With HSE06, we obtain for Ge on Zr's site next to interstitial F in monoclinic ZrO2 [P21/c] (charge 0, spin 1/2, about C1 symmetry) (remark: a lower, rearranged state exists) a total spin-up minus spin-down population of the F atoms of 0.00 electrons, a total spin-up minus spin-down population of the Ge atoms of 0.00 electrons, a total spin-up minus spin-down population of the O atoms of 1.04 electrons and a total spin-up minus spin-down population of the Zr atoms of -0.04 electrons.

Calculations on F on O's site next to Nb on Hf's site in monoclinic HfO2 [P21/c] (charge +1, spin 1/2, on the O site with 3 Hf at a mean 2.08 Å, about C1 symmetry) with r²SCAN on HSE06 geometries yield a total spin-up minus spin-down population of the F atoms of 0.04 electrons, a total spin-up minus spin-down population of the Hf atoms of 0.03 electrons, a total spin-up minus spin-down population of the Nb atoms of 0.77 electrons and a total spin-up minus spin-down population of the O atoms of 0.16 electrons.